Computed values

Compound  Space group  Method  Result
C₁₅H₁₉N  P-1  r2SCAN+SOC  spin-orbit-induced spin splitting in the valence band 0.00 meV; valence-band linear Rashba/Dresselhaus spin-splitting coefficient 0.00 eV Å; conduction-electron spin splitting 0.00 meV; linear spin-splitting coefficient of the conduction band 0.00 eV Å
Rb2ZnPd3F12  C2/m  DFT-r2SCAN  cell volume per atom 16.6 Å3/atom
Ni3Sn-type CeAl₃  -  DFT-r2SCAN  Ce 5d contribution to N(EF) in states per eV per Ce atom 0.56; Ce 4f contribution to N(EF) in states per eV per Ce atom 1.78; Al 3p contribution to N(EF) in states per eV per Al atom 0.24
NaSbPo2  C2/c  DFT-HSE06  calculated smallest direct gap 0.14 eV; calculated fundamental gap including spin–orbit effects 0.07 eV; calculated min. direct gap (incl. SOC) 0.11 eV
Bi2Si2O7  C2/m  GW (G0W0 from r2SCAN)  calculated smallest direct gap 4.27 eV; QP renormalization factor Z_VBM 0.79; Z factor at the conduction band edge 0.83; calculated fundamental gap including spin–orbit effects 3.75 eV; calculated min. direct gap (incl. SOC) 3.80 eV
Ag₂RhGa  P4/mmm  DFT-r2SCAN  absorption cross section per unit volume of a small sphere in water from 400 to 700 nm 17 μm²/μm³; absorption cross section per unit volume of a small sphere in water from 700 to 1350 nm 5.4 μm²/μm³
C20H14ClFeNO2  P-1  r2SCAN+rVV10  avg. Bader charge (N) -1.31 e; avg. Bader charge (H) 0.09 e; avg. Bader charge (Fe) 0.84 e; avg. Bader charge (C) 0.09 e; avg. Bader charge (O) -1.20 e; avg. Bader charge (Cl) -0.27 e
Sr2Zn3InAl4  P-4m2  DFT-r2SCAN  Sr 4d contribution to N(EF) in states per eV per Sr atom 0.38; Zn 3d contribution to N(EF) in states per eV per Zn atom 0.012; In 5s contribution to N(EF) in states per eV per In atom 0.032; In 5p contribution to N(EF) in states per eV per In atom 0.20; Al 3p contribution to N(EF) in states per eV per Al atom 0.40
K₂NaNpSe₄  P2/m  r2SCAN+rVV10  electron m* (∥ b) 1.9 m0; me* along [10−1] 4.1 m0
Fr₂LiEuCl₆  Fm-3m  r2SCAN+rVV10  avg. Bader charge (Fr) 0.88 e; avg. Bader charge (Li) 0.92 e; avg. Bader charge (Eu) 1.99 e; avg. Bader charge (Cl) -0.78 e
C6H6N4O3Pb  P21/c  DFT-HSE06  calculated smallest direct gap 3.15 eV; calculated fundamental gap including spin–orbit effects 3.08 eV; calculated min. direct gap (incl. SOC) 3.10 eV
Pd₁₂Al₃Bi  P4/mmm  DFT-r2SCAN  ρλ along the worst axis 21.1 ×10⁻¹⁶ Ω m²